HSE06 run on K3SbSeS3 (Cmc21) finished: theoretical E_g = 3.0 eV
r²SCAN run on TaCo2B2 (I4/mmm), (116) face, spin-unpolarized finished: surface energy per unit area = 3.3 J m⁻²
r2SCAN+rVV10 run on wurtzite indium monoarsenide, (10-10) face finished: electron affinity at the semilocal level = 4.69 eV, ionization potential (semilocal DFT) = 5.04 eV [experiment: InAs (F-43m): ionisation energy 5.31 eV (photothreshold); InAs (zincblende, F-43m): electron affinity 4.9 eV (298 K)]
r2SCAN+rVV10 run on potassium trifluoromethanolate (KCOF3) (P21/c) finished: crystal density = 2.60 g/cm3, decomposition energy (negative if stable) = 0 meV atom⁻¹, cohesive energy E_c = 4.54 eV atom⁻¹